Simulation summary

| Compound | Space group | System | Theory | Result |
|---|---|---|---|---|
| CsTlIn2ICl3 | P1 | P1 configuration, 45% heteroatomic pairs | PBEsol | relative permittivity εr (electronic contribution, averaged over directions) 4.899; long-wavelength index of refraction (isotropic average) 2.213 |
| VCr5 | Cmmm | - | PBEsol | lowest ω_opt(Γ) (< 0 if imaginary) 186.8 cm^-1 |
| Pb6S2SeTe3 | C2/m | - | HSE06 | absorption edge at α = 10 μm⁻¹ 1.768 eV; reflectance R at λ = 589 nm 53.47 %; optical constant n at 589 nm 6.163; imaginary part of the refractive index at 589 nm 1.292; optical constant n at 193 nm 0.854; imaginary part of the refractive index at 193 nm 1.486 |
| CoNb6 | I4/mmm | [001] axis strained uniaxially by +0.75% | TASK | density of states within about 0.2 eV of the Fermi energy 0.995 states/eV per atom |